formula & symmetry & lab value & method & calculated widest gap near the Fermi level [eV] & calculated gap between filled and empty levels [eV] \\
\hline
theta-aluminum oxide & C2/m & band gap 7.4 eV (θ) & HSE06@PBE & 6.241 & 6.241 \\